Simulation summary

According to r2SCAN+rVV10, an osmium adatom on copper (100) has a nearest-neighbour distance to Cu at the preferred adsorption site of 2.41 Å, a height above the topmost atom of the clean surface at the most stable adsorption site of 1.57 Å, a net Bader charge at the lowest-energy adsorption site of -0.23 e and an absolute value of the Hirshfeld-projected spin moment on the adatom, most stable site of 2.34 μ_B.

According to HSE06 on r2SCAN geometries, an O atom (bonded to 2 In and 2 Ga at 1.87 to 2.47 Å) in a-In-Ga-O (cation ratio In:Ga = 2:1) (pristine structure from quench run 3) (remark: such values missed their lab check; a learned potential made the glass; the sign means little, as η is near 1) has a ¹⁷O QCC (C_Q) of 3.56 MHz.

According to binary-encounter-Bethe (BEB) theory on G0W0 levels//ωB97X-D3(BJ), gaseous POF2 (name: difluorooxophosphorus) (remark: this method missed its lab check) has a peak total electron-impact ionisation cross-section of 6.26 Å².

According to r2SCAN+rVV10, a shorted capacitor of polar (Pca21) Hf0.5Zr0.5O2 (001) between Ti-ended TiN(111) electrodes (8 cation planes thick, ordered alloy, rock-salt TiN strained to fit the film, single domain, polarization counted from cubic fluorite, with Al in place of all the outermost cations and 1/2 O removed for each outermost cation at its top interface, polarized toward the top interface) (remark: not checked against measurements; an interface reacted) has a polarisation perpendicular to the film for its central atomic structure at E = 0, relative to Fm-3m fluorite of 51.2 μC/cm², a D at the film center of 50.3 μC/cm² and a mid-film strain along the film normal, referenced to bulk with identical in-plane lattice constants of 0.1 %.

According to HSE06 on r2SCAN geometries, an O atom (bonded to 1 In and 3 Zn; 3.41 Å from the defect) at an O vacancy holding one H (charge +1; as H on metal; the missing O was bonded to 1 In and 3 Zn; nearest metals Zn at 2.1 Å, Zn at 2.2 Å, Zn at 2.4 Å, In at 2.4 Å and Zn at 3.1 Å) in a-In-Zn-O (cation ratio In:Zn = 1:5) (remark: such values missed their lab check; a learned potential made the glass) has a ¹⁷O QCC (C_Q) of 3.16 MHz.

At the r2SCAN+rVV10 level, the reaction Ga-O + CH3OH → Ga-OCH3 + H-O of one molecule with one Ga-O bond in glassy InGaZnO4 (after reaction at one 1.84 Å bond chosen for a low-lying TS, a site with 4 O neighbors on the attacked Ga and 3 Ga on the leaving O, at 114° and 152° to the bond) (remark: a learned potential made the glass; other bonds change too; the attacked bond doesn't fully break) shows a d(Ga–O) between the attacked and leaving atoms of 2.03 Å, a Ga(attacked)–O(molecule) distance of 2.01 Å, a separation of the migrating hydrogen from the molecule-derived oxygen of 3.61 Å and a separation between the departing oxygen and the hydrogen being transferred of 0.99 Å.

According to optB88-vdW//rev-vdW-DF2, SiH4 adsorbed on Ru/Si-terminated CsCl-type RuSi(110) precovered with 3.1 PF3 per nm² (in-plane cell area 0.97 nm²) (remark: the same calculation in rev-vdW-DF2 missed its lab check on clean surfaces; an adsorbed state may be short-lived; it may split as it lands) has an E_ads − E_ads(clean surface), positive if weaker of 0.26 eV.

At the LAK with a full core hole on r2SCAN geometries level, an O atom (of a hydroxyl; neighbours Ga at 2.00 Å (which has 5 O), In at 2.23 Å (6 O), Ga at 2.26 Å (6 O); H at 0.981 Å; 0.98 Å from the defect) at interstitial H (charge +1; as a hydroxyl; nearest metals Ga at 2.4 Å, Ga at 2.6 Å, Ga at 2.7 Å, In at 2.8 Å and In at 2.9 Å) in amorphous In-Ga oxide (In:Ga = 1:5) (1 eV broadening, energy scale calibrated to ZnO's measured peak) (remark: such values missed their lab check; a learned potential made the glass) shows an oxygen K-edge XAS onset (0.25 Mb cross-section threshold) of 533.83 eV, a spectral centroid Ec of the oxygen K-edge absorption in the range 528 to 548 eV of 539.55 eV, an oxygen K-edge absorption peak energy (1st of 2 peaks) of 536.0 eV and a position of the 2nd of 2 oxygen K-edge absorption peaks of 539.2 eV.

According to r2SCAN+rVV10, Fe_5/1T-HfS2 (monolayer) (lowest-energy structure found, unreacted with the surface) (remark: this method missed its lab check; the flat form isn't level) has a −E_form per atom of the adsorbed cluster, relative to isolated adatoms (positive = stable) of -0.37 eV, an E_(N−1) + E1 − EN (adsorbed clusters and isolated adatom) of -0.33 eV, an energy per atom above the bulk-metal reference of 1.64 eV and an average energy per atom needed to remove all atoms of the cluster from the surface to vacuum as free atoms of 3.24 eV.

According to PBEsol ΔSCF on r2SCAN+rVV10 geometries, a C atom (bonded to 2 H, O and C) of intact adsorbed EtOH on non-crystalline HfO2 carrying 6.7 fluorine atoms per nm² of surface (at a coverage of 0.84/nm²) (remark: its lab check passed, but had no case like this; one small patch, and a learned potential made the glass; the surface is metastable, as it has a lower form; a bond of the surface opens) has a C 1s core ionization energy (relative to the vacuum level of the surface with no adsorbate, calibrated using one experimental peak) of 292.50 eV.

At the PBEsol on HSE06 geometries level, an O vacancy with added F (charge 0; spin moment 1 μB; 2.1 Å into the amorphous Si4O5N2 from the interface; nearest its centre are Si at 0.5 Å, O at 1.4 Å and O at 1.5 Å) in a stack of Si4O5N2-on-silicon system with (001) substrate orientation (remark: atoms' shifts narrowly missed their lab check; one small model of the interface) shows a defect-induced initial-state Si 2p CLS of a single atom at 0.5 Å from the centre of the defect of 0.16 eV, a defect-induced initial-state O 1s CLS of a single atom at 1.4 Å from the centre of the defect of 0.16 eV, a defect-induced initial-state O 1s CLS of a single atom at 1.5 Å from the centre of the defect of 0.21 eV, a defect-induced initial-state N 1s CLS of a single atom at 2.0 Å from the centre of the defect of -0.01 eV, a defect-induced initial-state Si 2p CLS of a single atom at 3.0 Å from the centre of the defect of 0.07 eV and a defect-induced initial-state Si 2p CLS of a single atom at 3.1 Å from the centre of the defect of 0.08 eV.

According to r2SCAN+rVV10, the band of the umbrella of CH3 bonded to Si (3 modes per cell) at the reacting site before the step O-SiMe3* + ZnEt2 → O-ZnEt* + SiMe3Et (earlier: SiMe3(NMe2) binds at O-H and loses NMe2 as HNMe2) on hydroxylated α-Al2O3(0001) with a bridging OH density of 15.3 nm⁻² (in-plane cell area of 1.4 nm²) (remark: such values missed their lab check in r2SCAN+rVV10) has an intensity-weighted centroid of the harmonic frequencies of 1246 1/cm and a harmonic freq. (deuterated, H → D) of 992 1/cm.

According to r2SCAN+rVV10, Gd-doped antipolar orthorhombic Pbca ZrO2 with 12.5% Gd on the cation sites and 3.12% charge-compensating O vacancies on the O sites (film constrained in plane to the (111) net of the polar phase, biaxially strained by -2%, own lowest-energy orientation, alloy modeled by one Zr28Gd4O62 SQS) has an average Bader charge of Gd of 2.21 e, an average Bader charge of Zr of 2.68 e and an average Bader charge of O of -1.35 e.

According to r2SCAN + transition-state theory with a kT/h prefactor, a Si dangling bond (backed by three Si) near the interface of Al2O3 on Si(001) (0.5 Å into the Si from interface 2, the lower (001) face of Si against Al2O3, total charge 0, reaction: Si-H → bare Si + H on a nearby anion) (remark: one path at one site in one model; the same calculation in HSE06 missed its lab check) has a log10(kf/s⁻¹) with zero-point energy correction at 125 °C of -9.2, a log10(kf/s⁻¹) with zero-point energy correction at 400 °C of 0.0, a log10(k_reverse [s⁻¹]) at 125 °C, incl. ZPE of 5.5 and a log10(k_reverse [s⁻¹]) at 400 °C, incl. ZPE of 8.7.

According to rev-vdW-DF2//r2SCAN+rVV10, the reaction AsH3(g) → AsH2* + H* (dissociative adsorption; AsH2 goes to the Si atom and H to the Ge atom) at the two atoms of one dimer (bare Si and bare Ge) on clean (2×1)-reconstructed Si0.5Ge0.5(001) under −2.0% epitaxial strain, matched to Si (A = 2.36 nm² per surface cell) (remark: r2SCAN+rVV10 missed its lab check on barriers; one random arrangement of the alloy) has a barrier height referenced to the adsorbed state of 0.69 eV, a saddle-point energy relative to the separated reactants of -0.08 eV and an activation energy of the reverse reaction of 1.56 eV.

According to r2SCAN+rVV10, the ligand transfer F* + Ga(CH3)3 → CH3* + GaF(CH3)2, which hands CH3 to a top Zr atom (originally bonded to 5 F and 3 O) on surface-fluorinated monoclinic ZrO2(-111) (F coverage: 18.0 atoms/nm²) (surface area of 1.33 nm² per cell) (remark: the starting site has a lower form; the surface is metastable, as it has a lower form) has a ZPE correction to the activation energy from the adsorbed state of 0.03 eV, a ΔZPE of the transition state relative to the separated reactants of 0.07 eV, a ZPVE correction to the adsorption energy before reaction of 0.04 eV and a ΔZPE of reaction (separated reactants → separated products) of 0.00 eV.

At the rev-vdW-DF2 level, the band of the bend of OH bonded to Si (mixed with the Si-O stretch of OH bonded to Si; the higher in wavenumber of 2 such; one mode per cell) at the reacting site after the step In-O-H* + HfCl4 → In-O-HfCl3* + HCl (earlier: InMe3 binds at O-H and loses Me as CH4, then H2O replaces the grafted group's Me with OH, releasing CH4 (twice)) on Q³ α-cristobalite SiO2(101) surface (4.9 SiOH nm⁻²) (in-plane cell area of 1.6 nm²) (remark: not checked against measurements; the product may have lower forms) shows an IR intensity per cell from the dynamic dipole normal to the surface of 4.9 km/mol.

At the RPBE level, an ordered alloy with Mn on 1 of 16 Mo sites in Mo [Im-3m] (neutral Mo15Mn cell of symmetry Pm-3m) shows an average cell edge a reduced to the host unit cell of 3.165 Å.

According to RPBE//rev-vdW-DF2, the Langmuir–Hinshelwood reaction between Al(CH3CH(CH2)CH3)3* and RuF5* yielding Al(CH3CH(CH2)CH3)3F* and RuF4* on the Al/Ru-terminated RuAl(110) slab (remark: close to its periodic image, so may depend on the cell's size; further bonds break past the saddle) has an ETS − EIS, with the reactants adsorbed separately as the initial state of 0.73 eV.

According to LDA on r2SCAN+rVV10 geometries, a vacuum-separated HfO2 (-111) slab containing 6 cation layers and constructed from the monoclinic structure (space group P21/c) (with 2 H2O taken up on each face, doped with 1 Al for Hf and 1 interstitial H per 44 Å² cell, dopants in the outermost cation layer) (remark: not checked against measurements; sensitive to the arrangement of H) has a dopant-induced shift in the vacuum-level step ΔE_vac (dopant side minus far side) of -0.20 eV.

According to PBE0-D3(BJ)//ωB97X-D3(BJ), the gas-phase silylation reaction Ga(CH3)3 + Si2Cl6 → Ga(SiCl3)(CH3)2 + SiCl3CH3 (remark: not checked against measurements) has a 298 K activation enthalpy for the singlet channel measured from the separated-reactant asymptote of 96.6 kJ/mol.

At the hybrid DFT (HSE06) level, S on C's site next to interstitial F in 4H-SiC [P63mc] (in its lowest form at each charge) (remark: not checked against measurements) shows a thermodynamic transition level ε(+1/0) relative to the valence band maximum at a hydrostatic volumetric strain of -1.5% of 2.802 eV, a thermodynamic transition level ε(+1/0) relative to the valence band maximum at a hydrostatic volumetric strain of +1.5% of 2.787 eV, a (+1/0) charge transition level above the VBM at -2% biaxial strain in the (001) plane of 2.728 eV, a (+1/0) charge transition level above the VBM at +2% biaxial strain in the (001) plane of 2.627 eV, an ε(+1/0) − E_VBM for the lowest-energy orientation under [100] uniaxial stress at -1% strain of 2.729 eV and an ε(+1/0) − E_VBM for the lowest-energy orientation under [100] uniaxial stress at +1% strain of 2.743 eV.

At the RPBE//rev-vdW-DF2 level, adsorbed AlH(CH3)2 on the Al-terminated γ-phase TiAl(110) slab with a preadsorbed I coverage of 7.3 nm⁻² (in-plane cell area 1.37 nm²) (remark: the same calculation in rev-vdW-DF2 missed its lab check on clean surfaces; the surface itself rearranges; the layer rearranges into a lower form than its reference; an adsorbed state may be short-lived; the layer has a lower arrangement that the search missed; the search may have missed a lower arrangement of the layer; may include a further rebuilding of the surface; it binds differently on the clean surface) shows an E_ads − E_ads(clean surface), positive if weaker of 0.71 eV.

According to B3LYP-D4/C-PCM with no outer waters, [Ru(C2H6O7P2)(H2O)4]⁰(aq) (octahedral, singlet, ligand bound by 2 phosphoryl O, protonated at alcohol O and phosphoryl O ×2; ligand, in any protonation state: 1-hydroxyethane-1,1-diphosphonate) has a minimum bond length between Ru and the ligand's phosphoryl O of 2.140 Å, a longest Ru–O_phosphoryl bond length of 2.145 Å, a shortest ruthenium–water bond length of 2.145 Å and a largest Ru–Ow bond distance of 2.151 Å.

At the HISS level, a Mo vacancy near the interface of amorphous SiO2 on monolayer MoS2 (3.1 Å into the monolayer MoS2 from interface 2, at a site bonded to 6 S, Fermi level at the VBM of monolayer MoS2, against bcc Mo) (remark: one site in one model; the carrier is trapped on other atoms nearby; a hybrid's energy for a metal is a doubtful reference; not checked against measurements) shows a defect formation energy in charge state -1 of 8.70 eV.

According to ωB97M-V//r2SCAN+rVV10, the reaction O-H* + Ga(NMe2)3 → O-Ga(NMe2)2* + HNMe2 (first ligand exchange) on hydroxylated β-Ga2O3 substrate, (010) face, OH site density 5.8 nm^-2 (terminal) and 5.8 nm^-2 (bridging) (A = 1.37 nm² per surface cell) (remark: r2SCAN+rVV10 missed its lab check on barriers; a higher saddle may lie on the way; other bonds change too; the saddle covers only a later part of the step; the saddle covers only part of the step) has an Ea,rev (from adsorbed products) of 0.19 eV.

According to PBEsol ΔSCF on r2SCAN+rVV10 geometries, a Zr atom (bonded to 4 N, and to F of the surface) of intact adsorbed Zr(NMe2)4 on Si(100)-(2×1):F with F–Si–Si–F dimers (at a coverage of 0.85/nm²) (remark: not checked against measurements; at best metastable, as a reacted form is lower; less sure for a transition metal in a compound) has a Zr 3d5/2 binding energy shift referenced to Zr bonded to 4 N in gas-phase tetrakis(dimethylamido)zirconium of 1.18 eV.

According to binary-encounter-Bethe (BEB) theory on G0W0 levels//ωB97X-D3(BJ), gaseous Co(CO)(NO)(N2) (name: carbonyl(dinitrogen)(nitrosyl)cobalt) (remark: not checked against measurements; spin-contaminated) has a total electron-impact ionization cross section at 8 eV of 0.00830 Å², a total electron-impact ionization cross section at 10 eV of 0.433 Å², a total electron-impact ionization cross section at 12 eV of 1.02 Å², a total electron-impact ionization cross section at 15 eV of 1.83 Å², a total electron-impact ionization cross section at 20 eV of 3.85 Å² and a total electron-impact ionization cross section at 30 eV of 7.71 Å².

According to r2SCAN + Landauer transport, the Ni-doped Σ3 (111)[1-10] coherent twin grain boundary of fcc Rh (replacing Rh, 5.33 solute atoms per nm²) (remark: this method missed its lab check on pure metals' clean boundaries; what a magnetic solute adds depends strongly on the functional; the functionals differ on the solute's moment; may not be converged) has a RA_doped − RA_clean of 0.152 fΩ m², a specific resistance of 0.226 fΩ m², a mean electron reflection probability of 33.4 % and a Landauer conductance per unit area of 1.476 ×10¹⁵ S/m².

At the RPBE ΔSCF on r2SCAN+rVV10 geometries level, a surface Al atom (bonded to H and 8 Al; 0.3 Å above the adsorbate-free surface's top heavy atom) beside the adsorbed product of the step SiH4 → SiH3* + H* on clean Al(111) surface (at a coverage of 0.91/nm²) (remark: its lab check passed, but had no case like this; the product may have lower forms) shows an Al 2p3/2 core-level binding energy relative to EF (calibrated against one experimental peak) of 72.48 eV and an Al 2p3/2 core-level shift with respect to the substrate line of -0.16 eV.

According to LAK on r2SCAN geometries, an O atom (bonded to 1 In and 2 Ga; 2.75 Å from the defect) at interstitial H (charge -1; as H on metal; nearest metals Ga at 1.5 Å, Ga at 2.6 Å, Ga at 2.9 Å, In at 2.9 Å and Ga at 3.0 Å) in amorphous In-Ga oxide (In:Ga = 1:1) (remark: such values missed their lab check; a learned potential made the glass; usually not the lowest form at this charge; includes a lasting rearrangement of the glass) has a ¹⁷O QCC (C_Q) of 5.75 MHz.

According to HSE06+D3(BJ), an O vacancy near the interface of amorphous Al2O3 on single-layer WSe2 (3.8 Å inside amorphous Al2O3 from interface 2, site coordinated by 3 Al, Fermi level at the valence band maximum of single-layer WSe2, relative to O2 molecules) (remark: one site in one model; a nearby site is lower; a lower state of another sort isn't counted; not checked against measurements) has a defect formation energy in charge state 0 of 6.09 eV.